formula & symmetry & system & theory & remark & result \\
\hline
Ga4Ge4Te3S & Pm & - & rev-vdW-DF2 & doubtful: the gap is so narrow that the bands may be inverted & hole conductivity effective mass (directional harmonic mean) 0.243 m_e \\
KGeO6I & P312 & (11-20) facet, thickness t = 10.1 Å & HSE06 hybrid DFT & - & calculated smallest direct gap 2.906 eV \\
Hf3Ta2Ga3 intermetallic & P6_3/mcm & Ge_Ga, 1 out of 12 & HISS & - & mean density of states in a window of roughly ±0.4 eV centred on EF 0.302 states/eV per atom \\
delafossite PtCoO2 & - & Mo_Co, 1 out of 7 & r²SCAN+rVV10 & - & mean density of states in a window of roughly ±0.4 eV centred on EF 0.243 states/eV per atom; spin polarization near the Fermi level 34.25 %; M_tot per cell 2.953 Bohr magnetons; maximum atom-resolved spin moment 1.626 Bohr magnetons \\
TiCoNiCu intermetallic & P4mm & (110) facet, thickness t = 4.2 Å & AM05 & doubtful: it includes the strain energy of another functional's geometry & specific surface energy 2.30 J/m2 \\
VSn2PtS8 (vanadium tin platinum sulfide) & Cm & 2D form, 2L & DFT-LDA & doubtful: the gap is so narrow that the bands may be crossed or inverted & calculated VBM–CBM gap 0.02 eV \\
La4YSe5 (lanthanum yttrium selenide) & I4/mmm & (110) facet, thickness t = 8.9 Å & vdW-DF2 & - & WF 2.81 eV \\
Ti2Co3Ni4Al5 intermetallic & P4mm & - & HSE12s & - & mean density of states in a window of roughly ±0.4 eV centred on EF 0.344 states/eV per atom \\
Ni5InSn2 intermetallic & Cmmm & - & PET-OMat-S (machine-learned potential) & - & V/N 14.4 Å³ per atom \\
CuHgF5 (copper mercury fluoride) & P-1 & Al_Hg, 1 out of 4 & HSE06 hybrid DFT & doubtful & calculated maximum gap around the Fermi energy 2.154 eV \\
TiSi & - & (010) film, about 8 Å thick, with Ta for the outermost Ti & WC & - & mean density of states in a window of roughly ±0.2 eV centred on EF 0.708 states/eV per atom \\
Ba2GaBi5 intermetallic & I4mm & neutral V_Ba, 32-atom simulation cell, with respect to the elemental phases & DFT (PBEsol) & - & formation energy 2.79 eV \\